DFT results

Crystal  Symmetry  System  Functional  Remark  Result
Cu2HgSiS4  Pmn21  -  HSE06  -  ΔH_f -0.53 eV/atom
Cu3MgFe2O8  C2/m, monoclinic  temperature: 300, mass of: Cu, mass: 300.0  Boltzmann equation in the hybrid HSE06, with Cu's mass set to 300  without scattering by spins  HSE06 phonon thermal conductivity in the b direction at room temperature from Boltzmann transport theory with one element's mass artificially altered 21.58 W m-1 K-1; c-axis κ_L at room temperature (HSE06, phonon BTE, one element's mass modified) 18.68 W m-1 K-1
Mg3Te2Se  Cmc21  -  r2SCAN+rVV10  -  rigidity modulus 14 GPa; Young modulus 38 GPa
Ba2GdWO6  Fm-3m, cubic  -  r2SCAN, with independent particles  -  imaginary part of the film's refractive index at 193 nm 0.60; real part of the film's complex refractive index at 193 nm 2.22; absorber thickness for OD = 3 at λ = 193 nm 174 nm